Calculated properties

compound & space group & case & method & result \\
\hline
SnSiGeO6 & P1 & neutral O vacancy (site 5 of 6), 27-atom cell, from the pure elements & r2SCAN & formation energy 2.86 eV \\
cubic InBTeF$_{4}$ & F-43m, cubic & neutral vacant In site, 28-atom cell, μ$_{i}$ = μ$_{i}$(pure element) & PET-MAD-S 1.6 (machine-learned potential) & formation energy 3.12 eV \\
cubic CaHF(110) surface & F-43m, cubic & 11.5 Å thick film & HSE06 & E$_{vac}$ − E$_{CBM}$ 0.89 eV \\
trigonal ordered Sn$_{0.5}$Si$_{1.5}$GeC & P3m1, trigonal & In substitutional on Sn, 1 of 4 replaced & GFN1-xTB (tight binding) & DOS within ~0.4 eV of E$_{F}$ 0.100 states/eV per atom \\